Relaxed structures from a DFT study of Nb at the Σ5 (210)[001] symmetric tilt grain boundary in fcc Ir

They can include metastable forms and reference structures, such as a clean host or a free molecule. Learned potentials proposed many of the starting structures, and made any amorphous part.

A periodic cell (Ir149Nb), relaxed in r2SCAN with the first 25 atoms held:
150
Lattice="9.6125 4.2988 0 0 8.5976 0 0 0 26.6006" pbc="T T T"
Ir 0 0.479 1.174
Ir 1.923 4.778 1.174
Ir 5.767 4.778 1.174
Ir 3.845 9.077 1.174
Ir 7.69 9.077 1.174
Ir 0 3.017 1.84
Ir 3.845 3.017 1.84
Ir 1.923 7.316 1.84
Ir 5.767 7.316 1.84
Ir 7.69 11.615 1.84
Ir 0 2.996 24.702
Ir 3.845 2.996 24.702
Ir 1.923 7.295 24.702
Ir 5.767 7.295 24.702
Ir 7.69 11.594 24.702
Ir 0 0.45 25.368
Ir 1.923 4.749 25.368
Ir 5.767 4.749 25.368
Ir 3.845 9.048 25.368
Ir 7.69 9.048 25.368
Ir 1.922 2.208 26.577
Ir 0 6.507 26.577
Ir 3.845 6.507 26.577
Ir 7.69 6.507 26.577
Ir 5.767 10.806 26.577
Ir 1.922 1.302 2.747
Ir 0 5.6 2.748
Ir 3.845 5.6 2.748
Ir 7.69 5.601 2.748
Ir 5.767 9.899 2.748
Ir 1.922 3.86 3.647
Ir 5.767 3.861 3.644
Ir -0.001 8.16 3.644
Ir 3.844 8.16 3.644
Ir 7.69 8.16 3.644
Ir 3.845 2.16 4.451
Ir 1.922 6.46 4.451
Ir 5.767 6.46 4.451
Ir 9.611 6.459 4.452
Ir 7.689 10.758 4.451
Ir 3.844 4.736 5.327
Ir 7.689 4.737 5.325
Ir 1.921 9.036 5.326
Ir 5.766 9.036 5.324
Ir 9.611 9.035 5.327
Ir 1.922 3.022 6.231
Ir 5.767 3.024 6.23
Ir -0.001 7.322 6.229
Ir 3.844 7.322 6.229
Ir 7.689 7.322 6.23
Ir 0 1.316 7.008
Ir 1.921 5.614 7.005
Ir 5.768 5.615 7.005
Ir 3.844 9.913 7.008
Ir 7.688 9.914 7.005
Ir 0 3.899 7.913
Ir 3.843 3.899 7.913
Ir 7.691 3.898 7.912
Ir 1.922 8.198 7.914
Ir 5.766 8.197 7.912
Ir 1.921 2.178 8.796
Ir 0 6.476 8.786
Ir 3.842 6.476 8.785
Ir 7.691 6.474 8.785
Ir 5.764 10.773 8.786
Ir 0.003 0.478 9.593
Ir 1.921 4.774 9.591
Ir 5.762 4.774 9.585
Ir 3.839 9.076 9.593
Ir 7.692 9.073 9.585
Ir 3.845 3.033 10.498
Ir 1.921 7.336 10.493
Ir 5.763 7.326 10.487
Ir 9.609 7.332 10.499
Ir 7.692 11.626 10.487
Ir 3.845 5.612 11.4
Ir 7.694 5.61 11.387
Ir 5.76 9.909 11.387
Ir 9.608 9.911 11.401
Ir 1.921 1.323 11.453
Ir 1.921 3.881 12.074
Ir 5.781 3.868 12.06
Ir 3.848 8.158 12.065
Ir 7.674 8.167 12.06
Ir 9.608 12.458 12.066
Ir 5.792 6.362 13.243
Ir 7.663 10.661 13.244
Ir 3.903 2.109 13.283
Ir 9.551 6.407 13.284
Ir 1.921 6.464 13.251
Ir 5.779 3.809 14.477
Ir 1.922 3.854 14.47
Ir 3.891 8.09 14.474
Ir 7.678 8.107 14.478
Ir 9.565 12.387 14.474
Nb 1.922 1.255 14.99
Ir 3.858 5.571 15.144
Ir 7.683 5.571 15.144
Ir 5.772 9.87 15.143
Ir 9.598 9.87 15.144
Ir 0.013 2.972 16.027
Ir 3.831 2.972 16.027
Ir 1.922 7.283 16.041
Ir 5.778 7.295 16.078
Ir 7.677 11.593 16.078
Ir 0.005 0.425 16.94
Ir 1.922 4.698 16.945
Ir 5.779 4.746 16.947
Ir 3.838 9.023 16.94
Ir 7.677 9.044 16.948
Ir 1.921 2.119 17.717
Ir 0.003 6.425 17.751
Ir 3.839 6.425 17.751
Ir 7.699 6.426 17.76
Ir 5.756 10.725 17.76
Ir 0.002 3.848 18.622
Ir 3.842 3.847 18.622
Ir 7.676 3.85 18.647
Ir 5.781 8.148 18.647
Ir 1.922 8.155 18.618
Ir 0.007 1.274 19.519
Ir 1.921 5.569 19.532
Ir 5.764 5.573 19.535
Ir 3.835 9.872 19.52
Ir 7.691 9.872 19.535
Ir 1.922 2.989 20.337
Ir 5.764 2.98 20.308
Ir 0.003 7.282 20.308
Ir 3.842 7.283 20.307
Ir 7.694 7.279 20.308
Ir 3.846 4.702 21.216
Ir 7.691 4.701 21.217
Ir 1.921 9.003 21.211
Ir 5.765 8.999 21.217
Ir 9.61 9.001 21.216
Ir 3.848 2.128 22.088
Ir 1.922 6.428 22.088
Ir 5.769 6.427 22.09
Ir 9.61 6.427 22.087
Ir 7.688 10.726 22.09
Ir 1.922 3.829 22.897
Ir 5.767 3.828 22.897
Ir -0.001 8.129 22.895
Ir 3.845 8.129 22.895
Ir 7.69 8.128 22.896
Ir 1.922 1.272 23.793
Ir -0.001 5.574 23.792
Ir 3.845 5.574 23.792
Ir 7.689 5.573 23.793
Ir 5.768 9.872 23.793

A periodic cell (Ir149Nb), relaxed in r2SCAN with the first 25 atoms held:
150
Lattice="9.6125 4.2988 0 0 8.5976 0 0 0 26.6006" pbc="T T T"
Ir 0 0.479 1.174
Ir 1.923 4.778 1.174
Ir 5.767 4.778 1.174
Ir 3.845 9.077 1.174
Ir 7.69 9.077 1.174
Ir 0 3.017 1.84
Ir 3.845 3.017 1.84
Ir 1.923 7.316 1.84
Ir 5.767 7.316 1.84
Ir 7.69 11.615 1.84
Ir 0 2.996 24.702
Ir 3.845 2.996 24.702
Ir 1.923 7.295 24.702
Ir 5.767 7.295 24.702
Ir 7.69 11.594 24.702
Ir 0 0.45 25.368
Ir 1.923 4.749 25.368
Ir 5.767 4.749 25.368
Ir 3.845 9.048 25.368
Ir 7.69 9.048 25.368
Ir 1.922 2.208 26.577
Ir 0 6.507 26.577
Ir 3.845 6.507 26.577
Ir 7.69 6.507 26.577
Ir 5.767 10.806 26.577
Ir 1.922 1.296 2.746
Ir -0.001 5.598 2.746
Ir 3.846 5.598 2.747
Ir 7.689 5.597 2.745
Ir 5.768 9.896 2.746
Ir 1.922 3.854 3.642
Ir 5.767 3.854 3.643
Ir -0.001 8.155 3.644
Ir 3.845 8.155 3.644
Ir 7.69 8.153 3.643
Ir 3.847 2.152 4.453
Ir 1.922 6.452 4.452
Ir 5.768 6.451 4.45
Ir 9.609 6.451 4.453
Ir 7.688 10.75 4.45
Ir 3.846 4.726 5.324
Ir 7.691 4.725 5.323
Ir 1.922 9.026 5.329
Ir 5.765 9.023 5.323
Ir 9.61 9.025 5.324
Ir 1.922 3.013 6.202
Ir 5.763 3.005 6.231
Ir 0.002 7.306 6.231
Ir 3.842 7.307 6.232
Ir 7.694 7.303 6.231
Ir 0.008 1.297 7.019
Ir 1.922 5.592 7.007
Ir 5.765 5.596 7.004
Ir 3.836 9.895 7.019
Ir 7.691 9.895 7.004
Ir 0.002 3.869 7.919
Ir 3.842 3.869 7.918
Ir 7.676 3.871 7.894
Ir 1.922 8.176 7.922
Ir 5.78 8.17 7.894
Ir 1.921 2.141 8.822
Ir 0.004 6.447 8.789
Ir 3.839 6.446 8.79
Ir 7.699 6.447 8.78
Ir 5.756 10.746 8.78
Ir 0.006 0.446 9.598
Ir 1.922 4.72 9.592
Ir 5.779 4.767 9.591
Ir 3.837 9.045 9.598
Ir 7.677 9.065 9.59
Ir 0.012 2.991 10.513
Ir 3.831 2.991 10.513
Ir 1.921 7.301 10.499
Ir 5.778 7.313 10.461
Ir 7.677 11.612 10.461
Ir 3.858 5.587 11.398
Ir 7.682 5.587 11.397
Ir 5.772 9.886 11.397
Ir 9.597 9.886 11.397
Nb 1.921 1.271 11.547
Ir 5.779 3.827 12.062
Ir 1.921 3.875 12.069
Ir 3.892 8.11 12.066
Ir 7.677 8.126 12.062
Ir 9.564 12.408 12.066
Ir 3.904 2.109 13.26
Ir 5.791 6.361 13.302
Ir 9.552 6.408 13.259
Ir 1.922 6.462 13.29
Ir 7.665 10.661 13.302
Ir 1.923 3.86 14.466
Ir 5.783 3.851 14.48
Ir 3.849 8.14 14.475
Ir 7.675 8.149 14.48
Ir 9.608 12.439 14.475
Ir 1.922 1.308 15.088
Ir 3.846 5.597 15.14
Ir 9.611 9.896 15.14
Ir 7.696 5.595 15.154
Ir 5.762 9.894 15.153
Ir 3.847 3.016 16.041
Ir 1.922 7.319 16.046
Ir 9.61 7.315 16.041
Ir 5.764 7.31 16.053
Ir 7.693 11.609 16.053
Ir 0.004 0.458 16.946
Ir 1.922 4.754 16.947
Ir 3.84 9.055 16.946
Ir 5.764 4.754 16.954
Ir 7.693 9.053 16.954
Ir 1.922 2.157 17.745
Ir 0.001 6.455 17.755
Ir 3.843 6.455 17.754
Ir 7.692 6.454 17.755
Ir 5.765 10.752 17.755
Ir 0.001 3.879 18.628
Ir 3.844 3.878 18.628
Ir 7.691 3.878 18.629
Ir 1.923 8.178 18.627
Ir 5.766 8.177 18.629
Ir 0 1.293 19.531
Ir 1.922 5.591 19.533
Ir 5.768 5.592 19.534
Ir 3.843 9.891 19.531
Ir 7.688 9.891 19.534
Ir 1.923 2.999 20.308
Ir 5.768 3 20.31
Ir 0 7.299 20.31
Ir 3.845 7.298 20.31
Ir 7.69 7.299 20.31
Ir 3.845 4.713 21.214
Ir 7.689 4.714 21.215
Ir 1.922 9.013 21.215
Ir 5.767 9.012 21.215
Ir 9.611 9.012 21.213
Ir -0.001 2.137 22.089
Ir 3.845 2.136 22.089
Ir 1.922 6.436 22.089
Ir 5.767 6.436 22.09
Ir 7.69 10.735 22.09
Ir 1.922 3.835 22.892
Ir 5.768 3.836 22.896
Ir 0 8.135 22.895
Ir 3.845 8.135 22.895
Ir 7.69 8.135 22.896
Ir 1.922 1.278 23.792
Ir 0 5.576 23.791
Ir 3.845 5.576 23.791
Ir 7.69 5.577 23.791
Ir 5.767 9.876 23.791

A periodic cell (Ir149Nb), relaxed in r2SCAN with the first 25 atoms held:
150
Lattice="9.6125 4.2988 0 0 8.5976 0 0 0 26.6006" pbc="T T T"
Ir 0 0.479 1.174
Ir 1.923 4.778 1.174
Ir 5.767 4.778 1.174
Ir 3.845 9.077 1.174
Ir 7.69 9.077 1.174
Ir 0 3.017 1.84
Ir 3.845 3.017 1.84
Ir 1.923 7.316 1.84
Ir 5.767 7.316 1.84
Ir 7.69 11.615 1.84
Ir 0 2.996 24.702
Ir 3.845 2.996 24.702
Ir 1.923 7.295 24.702
Ir 5.767 7.295 24.702
Ir 7.69 11.594 24.702
Ir 0 0.45 25.368
Ir 1.923 4.749 25.368
Ir 5.767 4.749 25.368
Ir 3.845 9.048 25.368
Ir 7.69 9.048 25.368
Ir 1.922 2.208 26.577
Ir 0 6.507 26.577
Ir 3.845 6.507 26.577
Ir 7.69 6.507 26.577
Ir 5.767 10.806 26.577
Ir 1.923 1.299 2.747
Ir 0 5.599 2.747
Ir 3.845 5.598 2.746
Ir 7.69 5.599 2.747
Ir 5.767 9.896 2.747
Ir 1.922 3.857 3.643
Ir 5.768 3.856 3.643
Ir -0.001 8.156 3.643
Ir 3.845 8.155 3.643
Ir 7.69 8.156 3.643
Ir 1.922 6.454 4.45
Ir 5.767 6.454 4.45
Ir -0.001 2.155 4.45
Ir 3.844 2.155 4.45
Ir 7.69 10.753 4.45
Ir 0 4.729 5.324
Ir 3.844 4.73 5.322
Ir 7.689 4.729 5.324
Ir 1.921 9.029 5.325
Ir 5.767 9.028 5.324
Ir 1.922 3.013 6.227
Ir 5.767 3.013 6.227
Ir 0 7.312 6.227
Ir 3.845 7.313 6.228
Ir 7.689 7.312 6.227
Ir -0.001 1.304 7.004
Ir 1.923 5.603 7.005
Ir 5.766 5.603 7.005
Ir 3.845 9.902 7.007
Ir 7.69 9.902 7.003
Ir 0 3.886 7.908
Ir 3.845 3.886 7.908
Ir 7.69 3.886 7.909
Ir 1.922 8.185 7.911
Ir 5.768 8.184 7.911
Ir 1.92 2.162 8.782
Ir 0 6.461 8.785
Ir 3.845 6.462 8.782
Ir 7.689 6.46 8.784
Ir 5.769 10.759 8.782
Ir 1.922 4.762 9.586
Ir 5.767 4.762 9.586
Ir 9.608 4.76 9.588
Ir 3.845 9.059 9.59
Ir 7.693 9.059 9.588
Ir 3.845 3.008 10.485
Ir 1.919 7.316 10.489
Ir 5.769 7.315 10.489
Ir 9.609 7.317 10.488
Ir 7.692 11.616 10.488
Ir 1.915 1.297 11.397
Ir 0.003 5.596 11.397
Ir 3.844 5.593 11.392
Ir 7.685 5.596 11.397
Ir 5.773 9.895 11.397
Ir 1.935 3.835 12.048
Ir 5.754 3.835 12.048
Ir 0.005 8.149 12.063
Ir 3.844 8.128 12.06
Ir 7.684 8.149 12.063
Ir 3.844 2.085 13.217
Ir 1.915 6.4 13.268
Ir 5.774 6.401 13.267
Ir 9.605 6.382 13.274
Ir 7.698 10.681 13.275
Ir 1.871 3.854 14.454
Ir 5.82 3.853 14.454
Ir 7.727 8.097 14.472
Ir 3.845 8.187 14.463
Ir 9.577 12.395 14.472
Ir 1.905 1.3 15.138
Ir 3.845 5.616 15.131
Ir 5.784 9.897 15.139
Ir 7.701 5.587 15.159
Ir 9.602 9.886 15.16
Nb 3.845 2.997 15.94
Ir 1.925 7.309 16.041
Ir 5.766 7.309 16.04
Ir 0.016 3.002 16.063
Ir 7.674 11.6 16.064
Ir 0 0.448 16.94
Ir 1.937 4.744 16.94
Ir 5.754 4.744 16.94
Ir 7.69 9.046 16.941
Ir 3.845 9.056 16.94
Ir 1.928 2.148 17.758
Ir 3.845 6.417 17.755
Ir 7.705 6.466 17.764
Ir 5.762 10.746 17.757
Ir 9.597 10.765 17.765
Ir 0.006 3.873 18.627
Ir 3.845 3.865 18.621
Ir 7.685 3.873 18.628
Ir 1.926 8.168 18.622
Ir 5.765 8.168 18.622
Ir 1.922 5.582 19.528
Ir 5.767 5.581 19.528
Ir 9.599 5.578 19.543
Ir 3.845 9.89 19.526
Ir 7.702 9.877 19.543
Ir 1.924 2.994 20.31
Ir 5.768 2.993 20.311
Ir 0.001 7.295 20.316
Ir 3.846 7.292 20.305
Ir 7.69 7.295 20.317
Ir 0 4.709 21.212
Ir 3.845 4.716 21.239
Ir 7.689 4.71 21.211
Ir 1.923 9.009 21.211
Ir 5.767 9.009 21.211
Ir 0 2.132 22.093
Ir 3.845 2.138 22.086
Ir 1.921 6.434 22.087
Ir 5.769 6.434 22.087
Ir 7.69 10.73 22.093
Ir 1.917 3.834 22.897
Ir 5.773 3.833 22.897
Ir 0 8.133 22.899
Ir 3.845 8.134 22.895
Ir 7.69 8.133 22.899
Ir 1.923 1.278 23.791
Ir 0.001 5.576 23.793
Ir 3.845 5.575 23.788
Ir 7.688 5.576 23.793
Ir 5.767 9.875 23.79

A periodic cell (Ir149Nb), relaxed in r2SCAN with the first 25 atoms held:
150
Lattice="9.6125 4.2988 0 0 8.5976 0 0 0 26.6006" pbc="T T T"
Ir 0 0.479 1.174
Ir 1.923 4.778 1.174
Ir 5.767 4.778 1.174
Ir 3.845 9.077 1.174
Ir 7.69 9.077 1.174
Ir 0 3.017 1.84
Ir 3.845 3.017 1.84
Ir 1.923 7.316 1.84
Ir 5.767 7.316 1.84
Ir 7.69 11.615 1.84
Ir 0 2.996 24.702
Ir 3.845 2.996 24.702
Ir 1.923 7.295 24.702
Ir 5.767 7.295 24.702
Ir 7.69 11.594 24.702
Ir 0 0.45 25.368
Ir 1.923 4.749 25.368
Ir 5.767 4.749 25.368
Ir 3.845 9.048 25.368
Ir 7.69 9.048 25.368
Ir 1.922 2.208 26.577
Ir 0 6.507 26.577
Ir 3.845 6.507 26.577
Ir 7.69 6.507 26.577
Ir 5.767 10.806 26.577
Ir 1.923 1.301 2.748
Ir 0.001 5.599 2.746
Ir 7.688 5.599 2.746
Ir 5.767 9.898 2.749
Ir 3.844 5.598 2.751
Ir 1.917 3.858 3.642
Ir 5.773 3.858 3.642
Ir 0.001 8.157 3.641
Ir 3.845 8.158 3.645
Ir 7.689 8.157 3.641
Ir 0 2.155 4.447
Ir 7.69 10.753 4.448
Ir 3.845 2.161 4.455
Ir 1.921 6.457 4.453
Ir 5.769 6.457 4.454
Ir 0 4.731 5.328
Ir 3.845 4.738 5.301
Ir 7.689 4.731 5.329
Ir 1.922 9.031 5.329
Ir 5.767 9.031 5.329
Ir 1.923 3.015 6.229
Ir 5.767 3.015 6.229
Ir 0 7.316 6.223
Ir 3.845 7.314 6.234
Ir 7.689 7.316 6.223
Ir 1.922 5.602 7.011
Ir 5.767 5.601 7.012
Ir 9.599 5.599 6.996
Ir 3.845 9.91 7.012
Ir 7.703 9.897 6.996
Ir 0.005 3.891 7.913
Ir 3.844 3.884 7.92
Ir 7.685 3.891 7.913
Ir 1.926 8.185 7.919
Ir 5.764 8.185 7.919
Ir 1.927 2.166 8.783
Ir 3.845 6.436 8.785
Ir 7.705 6.484 8.775
Ir 5.761 10.764 8.783
Ir 9.597 10.783 8.775
Ir 0 0.466 9.597
Ir 1.936 4.762 9.598
Ir 5.753 4.762 9.598
Ir 3.845 9.073 9.598
Ir 7.689 9.064 9.598
Ir 0.015 3.016 10.476
Ir 1.924 7.323 10.5
Ir 5.765 7.323 10.5
Ir 7.673 11.614 10.476
Nb 3.844 3.013 10.6
Ir 1.905 1.313 11.402
Ir 3.844 5.629 11.409
Ir 7.7 5.6 11.381
Ir 5.784 9.91 11.402
Ir 9.601 9.899 11.381
Ir 1.869 3.869 12.086
Ir 5.82 3.869 12.086
Ir 7.727 8.112 12.068
Ir 3.845 8.203 12.076
Ir 9.575 12.411 12.067
Ir 3.845 2.083 13.324
Ir 1.915 6.402 13.274
Ir 5.775 6.402 13.273
Ir 9.605 6.384 13.265
Ir 7.697 10.683 13.267
Ir 1.936 3.818 14.491
Ir 5.756 3.819 14.491
Ir 0.007 8.134 14.476
Ir 3.846 8.112 14.479
Ir 7.686 8.133 14.477
Ir 1.916 1.284 15.143
Ir 0.005 5.583 15.143
Ir 3.846 5.58 15.148
Ir 7.687 5.583 15.143
Ir 5.775 9.881 15.143
Ir 1.921 7.301 16.05
Ir 3.846 2.994 16.054
Ir 5.77 7.301 16.05
Ir 9.61 7.303 16.052
Ir 7.693 11.602 16.051
Ir 3.845 9.041 16.948
Ir 1.923 4.745 16.951
Ir 5.768 4.744 16.951
Ir 9.609 4.742 16.95
Ir 7.694 9.041 16.95
Ir 1.921 2.143 17.758
Ir 0.001 6.442 17.755
Ir 3.845 6.444 17.758
Ir 7.69 6.442 17.755
Ir 5.77 10.741 17.758
Ir 0.001 3.868 18.632
Ir 3.846 3.868 18.633
Ir 7.691 3.868 18.632
Ir 1.922 8.167 18.63
Ir 5.769 8.167 18.63
Ir -0.001 1.284 19.535
Ir 1.923 5.583 19.534
Ir 5.766 5.583 19.534
Ir 3.845 9.882 19.532
Ir 7.69 9.882 19.535
Ir 1.923 2.992 20.312
Ir 5.769 2.992 20.312
Ir 0.002 7.291 20.312
Ir 3.846 7.291 20.311
Ir 7.69 7.291 20.312
Ir 0 4.707 21.215
Ir 3.845 4.708 21.218
Ir 7.689 4.707 21.216
Ir 1.922 9.007 21.215
Ir 5.767 9.007 21.216
Ir 0 2.133 22.09
Ir 3.845 2.133 22.09
Ir 1.923 6.431 22.09
Ir 5.768 6.431 22.09
Ir 7.691 10.73 22.09
Ir 1.922 3.832 22.897
Ir 5.768 3.832 22.897
Ir 0 8.131 22.897
Ir 3.845 8.132 22.896
Ir 7.69 8.132 22.896
Ir 1.922 1.276 23.792
Ir 0 5.575 23.792
Ir 3.845 5.574 23.793
Ir 7.69 5.576 23.792
Ir 5.767 9.873 23.792

A periodic cell (Ir149Nb), relaxed in r2SCAN with the first 25 atoms held:
150
Lattice="9.6125 4.2988 0 0 8.5976 0 0 0 26.6006" pbc="T T T"
Ir 0 0.479 1.174
Ir 1.923 4.778 1.174
Ir 5.767 4.778 1.174
Ir 3.845 9.077 1.174
Ir 7.69 9.077 1.174
Ir 0 3.017 1.84
Ir 3.845 3.017 1.84
Ir 1.923 7.316 1.84
Ir 5.767 7.316 1.84
Ir 7.69 11.615 1.84
Ir 0 2.996 24.702
Ir 3.845 2.996 24.702
Ir 1.923 7.295 24.702
Ir 5.767 7.295 24.702
Ir 7.69 11.594 24.702
Ir 0 0.45 25.368
Ir 1.923 4.749 25.368
Ir 5.767 4.749 25.368
Ir 3.845 9.048 25.368
Ir 7.69 9.048 25.368
Ir 1.922 2.208 26.577
Ir 0 6.507 26.577
Ir 3.845 6.507 26.577
Ir 7.69 6.507 26.577
Ir 5.767 10.806 26.577
Ir 1.921 1.3 2.746
Ir 0 5.599 2.746
Ir 7.689 5.599 2.746
Ir 5.769 9.898 2.746
Ir 3.845 5.596 2.753
Ir 1.921 3.858 3.642
Ir 5.768 3.857 3.642
Ir -0.001 8.157 3.641
Ir 3.845 8.157 3.643
Ir 7.69 8.157 3.641
Ir 3.845 2.155 4.446
Ir 1.921 6.457 4.449
Ir 5.768 6.457 4.449
Ir 9.61 6.455 4.449
Ir 7.69 10.754 4.449
Ir -0.001 4.732 5.322
Ir 3.844 4.731 5.323
Ir 7.689 4.732 5.322
Ir 1.921 9.031 5.324
Ir 5.767 9.031 5.325
Ir 1.918 3.017 6.226
Ir 5.77 3.016 6.226
Ir 3.844 7.317 6.227
Ir 7.69 7.315 6.223
Ir 9.611 11.614 6.223
Ir 0 1.306 7.003
Ir 1.921 5.608 7.002
Ir 5.766 5.608 7.002
Ir 3.844 9.91 7.008
Ir 7.688 9.904 7.003
Ir 0.004 3.886 7.91
Ir 3.844 3.898 7.888
Ir 7.684 3.886 7.91
Ir 1.923 8.188 7.912
Ir 5.765 8.188 7.912
Ir 1.925 2.166 8.782
Ir 0.002 6.464 8.775
Ir 3.844 6.463 8.786
Ir 7.686 6.464 8.774
Ir 5.763 10.764 8.782
Ir 1.924 4.761 9.591
Ir 5.763 4.761 9.591
Ir 9.594 4.755 9.573
Ir 3.844 9.069 9.595
Ir 7.706 9.053 9.573
Ir 0 3.014 10.484
Ir 3.843 3.014 10.531
Ir 1.921 7.316 10.493
Ir 5.766 7.316 10.493
Ir 7.687 11.611 10.484
Ir 1.929 1.292 11.39
Ir 3.843 5.565 11.391
Ir 7.711 5.614 11.384
Ir 5.758 9.889 11.391
Ir 9.588 9.913 11.384
Ir 1.899 3.855 12.06
Ir 5.787 3.855 12.06
Ir 3.844 8.14 12.061
Ir 7.69 8.148 12.064
Ir 9.61 12.447 12.064
Ir 0.018 2.099 13.27
Nb 3.844 2.098 13.271
Ir 1.92 6.393 13.273
Ir 5.768 6.393 13.272
Ir 7.67 10.697 13.271
Ir 1.902 3.841 14.479
Ir 5.788 3.841 14.479
Ir -0.001 8.132 14.475
Ir 3.845 8.125 14.477
Ir 7.691 8.132 14.475
Ir 1.93 1.28 15.149
Ir 5.76 9.877 15.149
Ir 3.845 5.553 15.151
Ir 7.713 5.601 15.157
Ir 9.589 9.9 15.157
Ir 3.844 3.001 16.011
Ir 1.923 7.302 16.047
Ir 5.767 7.303 16.047
Ir 0.002 3 16.056
Ir 7.688 11.597 16.056
Ir 1.925 4.744 16.947
Ir 5.764 4.744 16.947
Ir 3.844 9.052 16.942
Ir 9.595 4.737 16.964
Ir 7.707 9.036 16.965
Ir 1.926 2.147 17.759
Ir 0.002 6.446 17.766
Ir 3.845 6.445 17.755
Ir 7.687 6.446 17.766
Ir 5.764 10.745 17.758
Ir 0.005 3.868 18.63
Ir 7.686 3.868 18.631
Ir 1.924 8.17 18.629
Ir 5.766 8.17 18.629
Ir 3.845 3.881 18.653
Ir 0 1.286 19.536
Ir 1.921 5.588 19.537
Ir 5.767 5.588 19.537
Ir 3.844 9.89 19.531
Ir 7.688 9.884 19.536
Ir 1.919 2.995 20.313
Ir 5.772 2.995 20.313
Ir 0 7.294 20.316
Ir 3.845 7.296 20.312
Ir 7.691 7.294 20.316
Ir 0 4.711 21.218
Ir 3.844 4.71 21.217
Ir 7.689 4.711 21.218
Ir 1.921 9.009 21.216
Ir 5.767 9.009 21.215
Ir 3.845 2.133 22.094
Ir 1.922 6.435 22.092
Ir 5.768 6.435 22.092
Ir 9.611 6.433 22.092
Ir 7.691 10.732 22.092
Ir 1.921 3.833 22.897
Ir 5.769 3.834 22.897
Ir -0.001 8.134 22.898
Ir 3.845 8.133 22.896
Ir 7.69 8.133 22.898
Ir 1.921 1.277 23.793
Ir 0 5.576 23.793
Ir 3.845 5.573 23.786
Ir 7.689 5.576 23.793
Ir 5.769 9.875 23.793

A periodic cell (Ir149Nb), relaxed in r2SCAN with the first 25 atoms held:
150
Lattice="9.6125 4.2988 0 0 8.5976 0 0 0 26.6006" pbc="T T T"
Ir 0 0.479 1.174
Ir 1.923 4.778 1.174
Ir 5.767 4.778 1.174
Ir 3.845 9.077 1.174
Ir 7.69 9.077 1.174
Ir 0 3.017 1.84
Ir 3.845 3.017 1.84
Ir 1.923 7.316 1.84
Ir 5.767 7.316 1.84
Ir 7.69 11.615 1.84
Ir 0 2.996 24.702
Ir 3.845 2.996 24.702
Ir 1.923 7.295 24.702
Ir 5.767 7.295 24.702
Ir 7.69 11.594 24.702
Ir 0 0.45 25.368
Ir 1.923 4.749 25.368
Ir 5.767 4.749 25.368
Ir 3.845 9.048 25.368
Ir 7.69 9.048 25.368
Ir 1.922 2.208 26.577
Ir 0 6.507 26.577
Ir 3.845 6.507 26.577
Ir 7.69 6.507 26.577
Ir 5.767 10.806 26.577
Ir 1.922 1.302 2.749
Ir 0 5.6 2.749
Ir 3.844 5.6 2.75
Ir 7.69 5.602 2.745
Ir 5.767 9.901 2.745
Ir 1.923 3.858 3.64
Ir 5.769 3.861 3.642
Ir 0.001 8.161 3.642
Ir 3.844 8.16 3.643
Ir 7.688 8.16 3.641
Ir 5.766 6.459 4.449
Ir 7.691 10.758 4.448
Ir 0 2.163 4.452
Ir 3.844 2.162 4.452
Ir 1.922 6.458 4.455
Ir 3.851 4.737 5.327
Ir 7.691 4.737 5.323
Ir 1.922 9.037 5.326
Ir 5.766 9.036 5.323
Ir 9.607 9.036 5.328
Ir 1.923 3.027 6.235
Ir 5.766 3.021 6.221
Ir 0 7.322 6.228
Ir 3.845 7.322 6.229
Ir 7.693 7.32 6.221
Ir 0.004 1.318 7.01
Ir 1.922 5.619 6.995
Ir 5.767 5.611 7.009
Ir 3.841 9.916 7.009
Ir 7.691 9.91 7.009
Ir 0.003 3.893 7.917
Ir 3.843 3.893 7.917
Ir 7.692 3.899 7.903
Ir 1.923 8.195 7.917
Ir 5.767 8.198 7.904
Ir 1.923 2.182 8.803
Ir 3.853 6.47 8.787
Ir 7.667 6.463 8.755
Ir 5.791 10.762 8.755
Ir 9.605 10.768 8.787
Ir 1.922 4.773 9.597
Ir 5.76 4.77 9.596
Ir 9.61 4.778 9.591
Ir 3.847 9.077 9.591
Ir 7.698 9.068 9.596
Ir 0.011 3.025 10.539
Ir 3.835 3.024 10.539
Ir 1.923 7.291 10.489
Ir 5.79 7.365 10.467
Ir 7.668 11.664 10.467
Ir 1.922 1.294 11.393
Ir 3.868 5.618 11.403
Ir 7.679 5.615 11.396
Ir 5.778 9.913 11.396
Ir 9.589 9.917 11.404
Nb 1.924 3.91 12.103
Ir 5.766 3.86 12.071
Ir 3.854 8.159 12.06
Ir 7.692 8.16 12.072
Ir 9.604 12.458 12.06
Ir 3.871 2.061 13.262
Ir 1.923 6.44 13.275
Ir 5.771 6.387 13.292
Ir 9.588 6.361 13.262
Ir 7.686 10.687 13.292
Ir 1.922 3.776 14.511
Ir 5.777 3.816 14.477
Ir 3.859 8.109 14.477
Ir 7.683 8.114 14.478
Ir 9.6 12.408 14.477
Ir 1.923 1.266 15.141
Ir 0.006 5.567 15.137
Ir 3.841 5.567 15.136
Ir 7.685 5.573 15.152
Ir 5.774 9.872 15.152
Ir 1.923 7.284 16.039
Ir 3.865 2.986 16.053
Ir 5.769 7.292 16.057
Ir 9.593 7.285 16.054
Ir 7.689 11.591 16.057
Ir 0.003 0.434 16.946
Ir 5.766 4.733 16.948
Ir 3.844 9.032 16.946
Ir 7.693 9.032 16.948
Ir 1.923 4.746 16.969
Ir 1.923 2.138 17.753
Ir -0.001 6.435 17.753
Ir 3.846 6.435 17.752
Ir 7.688 6.431 17.764
Ir 5.77 10.731 17.764
Ir 3.848 3.86 18.63
Ir 7.691 3.86 18.632
Ir 1.923 8.161 18.629
Ir 5.768 8.159 18.632
Ir 9.611 8.158 18.63
Ir 0 1.278 19.532
Ir 1.922 5.576 19.528
Ir 5.767 5.577 19.534
Ir 3.844 9.876 19.532
Ir 7.69 9.876 19.533
Ir 1.923 2.986 20.311
Ir 5.769 2.986 20.314
Ir 0.002 7.285 20.311
Ir 3.845 7.285 20.31
Ir 7.69 7.285 20.314
Ir 0 4.703 21.216
Ir 3.844 4.702 21.216
Ir 7.69 4.703 21.216
Ir 1.922 9.002 21.215
Ir 5.767 9.001 21.216
Ir 0 2.129 22.09
Ir 3.845 2.129 22.09
Ir 1.923 6.426 22.087
Ir 5.767 6.428 22.09
Ir 7.691 10.727 22.09
Ir 1.922 3.828 22.897
Ir 5.767 3.83 22.897
Ir 0 8.128 22.895
Ir 3.845 8.128 22.895
Ir 7.69 8.129 22.897
Ir 1.922 1.272 23.79
Ir 0 5.573 23.792
Ir 3.845 5.573 23.792
Ir 7.69 5.573 23.792
Ir 5.767 9.872 23.792
